Simulation summary

Formula, Symmetry, Functional, Result, expt.
La₅CS₄, "C2/m, #12", r2SCAN, ρ_calc 5.59 g/cm³; energy relative to competing phases 5 meV per atom; atomisation energy per atom 5.92 eV atom⁻¹; DOS(EF) 0.37 per eV per atom, -
Ca₃Ir₂Sn₂, "Pbcm, #57", r2SCAN+rVV10, ρ_calc 7.40 g/cm³; energy relative to competing phases -10 meV per atom; atomisation energy per atom 4.79 eV atom⁻¹; DOS(EF) 0.28 per eV per atom, -
zincblende MgTe, -, r2SCAN, ρ_calc 3.73 g/cm³; energy relative to competing phases -525 meV per atom; atomisation energy per atom 3.05 eV atom⁻¹, "MgTe (hexagonal, P63mc): density 3.86 g/cm³; MgTe (phase not stated): cohesive energy 571 kJ/mol (heats of formation)"
SnIrO₄, "Cmmm, #65", r2SCAN, ρ_calc 9.04 g/cm³; energy relative to competing phases 94 meV per atom; atomisation energy per atom 4.94 eV atom⁻¹; DOS(EF) 0.14 per eV per atom, -